| Crystal | Space group | System | lab value | Method | Remark | Result |
|---|---|---|---|---|---|---|
| In₂SeTe | - | two-dimensional crystal | - | r2SCAN | - | lowest zone-center optical phonon frequency (negative if imaginary) 35.74 cm-1 |
| ZrTiN2 | P-6m2 | - | - | PET-OMAD-S (machine-learned potential) | - | lowest zone-center optical phonon frequency (negative if imaginary) 200.3 cm-1 |
| SiGe | I-4m2 | +1% uniaxial strain along [110] | - | GFN1-xTB (tight binding) | - | lowest zone-center optical phonon frequency (negative if imaginary) 72.74 cm-1 |
| O₆TiZn₂Zr | R3, #146 | - | - | SevenNet-0 (machine-learned potential) | - | lowest zone-center optical phonon frequency (negative if imaginary) 66.76 cm-1 |
| Fe₃Mn₅Pt₈ | Amm2, #38 | - | - | PET-OMat-S (machine-learned potential) | not the ground state | lowest zone-center optical phonon frequency (negative if imaginary) 50.84 cm-1 |
| AlBa₂O₆Ta | P4/mmm, #123 | - | - | PBE | - | lowest zone-center optical phonon frequency (negative if imaginary) 97.94 cm-1 |
| L12 Fe3Pt | Pm-3m | +2% biaxial strain in the (001) plane | - | r2SCAN | - | lowest zone-center optical phonon frequency (negative if imaginary) 108.8 cm-1 |
| GeO₄Pb | Cmmm, #65 | - | - | PBE | - | lowest zone-center optical phonon frequency (negative if imaginary) 49.55 cm-1 |
| GaN₂Y | P4̄m2, #115 | - | - | PBE | - | lowest zone-center optical phonon frequency (negative if imaginary) 159.7 cm-1 |
| Bi₂O₆Sr | P3̄1m, #162 | +3% uniaxial strain along [0001], other dimensions held | - | BLYP | - | lowest zone-center optical phonon frequency (negative if imaginary) 71.91 cm-1 |
| SrCdF4 | P4/nmm | - | - | PBEsol | - | lowest zone-center optical phonon frequency (negative if imaginary) 49.69 cm-1; average high-frequency dielectric constant 2.573; mean long-wavelength refractive index 1.604; extraordinary minus ordinary refractive index -0.007 |
| Pd2Co3 | R-3m | - | - | EAM (force field) | - | lowest zone-center optical phonon frequency (negative if imaginary) 62.69 cm-1 |
| FeSe | - | sheet, +1% uniaxial strain along a shortest lattice vector | - | MACE-MPA-0 (machine-learned potential) | - | lowest zone-center optical phonon frequency (negative if imaginary) 105.3 cm-1 |
| Co₂MnPt | Pmm2, #25 | - | - | PET-OMat-S (machine-learned potential) | - | lowest zone-center optical phonon frequency (negative if imaginary) 111.5 cm-1 |
| AsBeLi | P4/nmm, #129 | +2% uniaxial strain along [100] | - | PET-OMat-S (machine-learned potential) | - | lowest zone-center optical phonon frequency (negative if imaginary) 110.7 cm-1 |
| NiRu | P4/mmm, #123 | - | - | PET-OMat-S (machine-learned potential) | - | lowest zone-center optical phonon frequency (negative if imaginary) 180.3 cm-1 |
| Ca₂GeO₄ | P2₁/c, #14 | - | - | MACE-MPA-0 (machine-learned potential) | - | lowest zone-center optical phonon frequency (negative if imaginary) 59.62 cm-1 |
| GeSi7 | Pmm2 | +4.5% shear strain between [100] and [010] | - | AM05 | - | lowest zone-center optical phonon frequency (negative if imaginary) 104.0 cm-1 |
| AlGaN₃Sc | P3m1, #156 | - | - | PBE | - | lowest zone-center optical phonon frequency (negative if imaginary) 125.3 cm-1; average high-frequency dielectric constant 8.052; mean long-wavelength refractive index 2.838; extraordinary minus ordinary refractive index -0.042 |
| hexagonal SZn | - | +1% biaxial strain in the (0001) plane | unstrained SZn (cubic, F-43m): electronic permittivity 5.13 | PBE | - | lowest zone-center optical phonon frequency (negative if imaginary) 67.50 cm-1; average high-frequency dielectric constant 5.853 |
| O₂Ti | P4₂/nmc, #137 | - | - | PBEsol+SOC | - | lowest zone-center optical phonon frequency (negative if imaginary) -99.23 cm-1 |
| AlRu₂Ta | P4/mmm, #123 | +1.8% shear strain between [100] and [001] | - | PET-OMat-S (machine-learned potential) | - | lowest zone-center optical phonon frequency (negative if imaginary) 126.5 cm-1 |
| GaP | R3̄m, #166 | -1.5% biaxial strain in the (0001) plane | - | PBEsol | - | lowest zone-center optical phonon frequency (negative if imaginary) 75.11 cm-1 |
| AgNaO | F4̄3m, #216 | +2% biaxial strain in the (001) plane | - | PET-MAD-S 1.6 (machine-learned potential) | - | lowest zone-center optical phonon frequency (negative if imaginary) 101.7 cm-1 |